{"compound": "hydroxylated (101) face of α-cristobalite SiO2 with 4.9 OH nm⁻² present as single silanols", "system": "band of the La-O stretch of OH bonded to La (one mode per cell) at the reacting site after the step La-O-H* + HfCl4 → La-O-HfCl3* + HCl (earlier: LaCp3 binds at O-H and loses Cp as CpH, then H2O replaces the grafted group's Cp with OH, releasing CpH (twice)), cell area 1.6 nm²", "method": "rev-vdW-DF2", "remark": "not checked against measurements; the product may have lower forms; less sure, as it couples to atoms that were held", "out-of-plane IR intensity per cell [km/mol]": 38}